Calculated properties

According to r2SCAN meta-GGA, Br substituting for O (site 1 of 3) in Mg₃O₈V₂ [Cmce, #64] (1 out of 16) has a calculated largest E_g near the Fermi energy of 2.124 eV and a calculated energy gap between occupied and unoccupied states of 0.999 eV. Experiment gives undoped Mg3O8V2 (Cmce) an optical gap of 3.85 eV (fundamental absorption boundary, optical absorption).

According to HSEsol, the S₄SeSr₅(100) surface [C2/m, #12] (6.1 Å thick film) has an E_vac − E_VBM of 4.03 eV.

According to HSE06+D3, MoS₃SeTe₂W₂ [Cm, #8] has a volume of 20.6 Å³ per atom.

According to HSE06+D3(BJ), neutral Cu in an interstitial position in Hf₃S₅Se₅Ta₂ [P3m1, #156] (45-atom supercell) has a near-Fermi-level density of states (DOS, window half-width ≈ 0.4 eV) of 0.308 states/eV per atom.